First-principles data

When an O atom (neighbours Zn at 1.91 Å (which has 5 O), Zn at 2.03 Å (3 O), In at 2.09 Å (5 O), Zn at 2.36 Å (5 O); 2.6 Å from the defect) at interstitial H (charge -1; as H on metal; nearest metals Zn at 1.6 Å, In at 1.8 Å, Zn at 3.0 Å, Ga at 3.2 Å and In at 3.3 Å) in melt-quenched amorphous InGaZnO₄ (quench rate 270 K/ps) is calculated with r2SCAN meta-GGA (remark: not checked against measurements; a learned potential made the glass; usually not the lowest form at this charge; includes a lasting rearrangement of the glass; without the cell's charged background, about 0.2 eV higher per unit of positive charge; with the core hole its sign may differ), the initial-state ΔBE(O 1s) vs. the O mean in the defect-free film is -1.03 eV and the change in the atom's initial-state O 1s binding energy on introducing the defect is -0.85 eV.